With DFT-r2SCAN, we obtain for NaO₅Pb₃Pm in P2₁/m a volume of 19.1 Å³ per atom.
With r²SCAN+rVV10, we obtain for LaSbTe₃ in Pnma a density of 6.69 g/cm³, an energy above competing phases of 73 meV/atom and a cohesive energy of 3.86 eV/atom.
Calculations on MgVSe2 in Pmma with r²SCAN+rVV10 yield a calculated band gap of 1.51 eV.
With r²SCAN+U, we obtain for copper sulphate in C2/c a bulk modulus of 62 GPa.
With r²SCAN+U, we obtain for Cu₃O₄Sr in P4/mmm a shear modulus of 47 GPa and a Young's modulus of 123 GPa.
Calculations on HfCuAg2 in P21/m with DFT-r2SCAN (remark: the magnetic order is undecided) yield a largest atomic moment of 0.13 μB, a magnetisation of 0.01 T and a size of the spin polarisation at Fermi level of 2 %.
With r²SCAN+rVV10, we obtain for CoFeSe₃ in R3c a net magnetic moment of 0.03 μB per atom.
With DFT-r2SCAN, we obtain for YVCo3 in I-4m2 (remark: the magnetic order is undecided) a largest atomic moment of 1.85 μB, a magnetisation of 0.35 T and a size of the spin polarisation at Fermi level of 17 %.
With DFT-r2SCAN, we obtain for NaPdZn in P4/nmm a volume of 21.4 Å³ per atom.
Calculations on BiIrO₅Y in C2/m with r²SCAN+rVV10 yield a density of 8.67 g/cm³, an energy above competing phases of 74 meV/atom, a cohesive energy of 5.56 eV/atom and a states at Fermi level of 0.08 per eV per atom.
With DFT-r2SCAN, we obtain for Ba₃K₂Nb₂O₁₃Re₂ in Amm2 a net magnetic moment of 0.00 μB per atom.
With r²SCAN+U, we obtain for Cu₂F₈NaSc in C2/m (remark: the magnetic order is undecided) a largest atomic moment of 0.82 μB, a magnetisation of 0.00 T and a lead of parallel spins over the best other order of 0.0 meV per magnetic atom.
With r²SCAN+U, we obtain for Sc2GaTiO5 in P21/m a volume of 12.1 Å³ per atom.
Calculations on Cu₂O₆SeSi in C2 with r²SCAN+rVV10 yield a density of 4.60 g/cm³, an energy above competing phases of 90 meV/atom and a cohesive energy of 4.69 eV/atom.
With r²SCANh, we obtain for lithium gallium ditelluride in Pna2₁ a volume of 30.0 Å³ per atom.
With r²SCAN, by a search for non-collinear orders, we obtain for K3OsNb2O9 in Cmcm a net moment with spins free to turn of 0.00 μB per formula unit.
With r²SCAN+rVV10, we obtain for Ag₃Sb₃Sc₂ in P4mm a net magnetic moment of 0.00 μB per atom.
Calculations on AlHfNaSe₄ in C2/m with DFT-r2SCAN yield a bulk modulus of 35 GPa.
Calculations on the (011̄1) face of As₂BeCaMn in P3m1 with DFT-r2SCAN yield a surface energy of 0.52 J/m².
With DFT-r2SCAN, we obtain for FeMn₃Zr₂ in Ama2 a density of 6.96 g/cm³, an energy above competing phases of 70 meV/atom, a cohesive energy of 4.40 eV/atom and a states at Fermi level of 0.88 per eV per atom.
Calculations on CoCu₂O₅Sb in Cmmm with r²SCAN+U+rVV10 yield a formation energy of -0.87 eV per atom.
With DFT-r2SCAN, we obtain for perovskite bismuth indate in Pna2₁ a bulk modulus of 105 GPa.
Calculations on LSAO in I4mm with DFT-r2SCAN yield a formation energy of -3.44 eV per atom.
Calculations on Ni4Si3B in Pm with DFT-r2SCAN yield a shear modulus of 90 GPa and a Young's modulus of 233 GPa.